First-principles data

At the DFT (PBE) level, T1-phase NaNbO₃ (-4.5% biaxial strain in the (001) plane) shows an electron band mass of 0.43 m₀. According to DFT (PBEsol), HfSiO₄ (No. 109) has an electron band mass of 1.30 m₀. At the DFT (PBEsol) level, SnSi₇C₈ (No. 6) shows an electron band mass of 0.34 m₀. According to DFT (PBE), LaScAl2O6 (I-42m) has an electron band mass of 1.23 m₀. At the r2SCAN meta-GGA level, HfO2 (Pca21) (at 7.5 GPa) shows an electron band mass of 1.73 m₀. According to DFT-LDA, cubic BaCl2 (Fm-3m) has an electron band mass of 0.84 m₀. At the PBE+D3(BJ) level, InAl₄P₂As₃ (No. 160) (+2% uniaxial strain along [0001], other dimensions held) shows an electron band mass of 0.36 m₀. At the DFT (PBEsol) level, Pb₃Zr₂TiO₉ (No. 6) shows an electron band mass of 0.33 m₀. According to DFT (PBEsol), TiSi₂O₆ (No. 5) (-1% biaxial strain in the (100) plane) (remark: doubtful) has an electron band mass of 6.39 m₀. According to DFT (PBEsol), GeSi5N8 (Pm) (+2.25% shear strain between [010] and [001]) has an electron band mass of 0.47 m₀. According to DFT (PBE), NaH₆TeO₆F (No. 146) (-1.6% uniaxial strain along [0001]) has an electron band mass of 0.74 m₀. At the PBE+D3(BJ) level, RbBiO₂ (No. 166) shows an electron band mass of 0.32 m₀.